Computed values

1. reaction IrH2(g) → IrH(g) + H(g): r²SCAN-D4//ωB97X-D3(BJ) (remark: not checked against measurements) bond dissociation energy (BDE) at 0 K 3.12 eV
2. gas-phase dissociation GaCl3(NCMe) → GaCl2(NCMe) + Cl, NCMe: acetonitrile: ωB97M-V//ωB97X-D3(BJ) (remark: not checked against measurements) bond dissociation energy (BDE) at 0 K 4.43 eV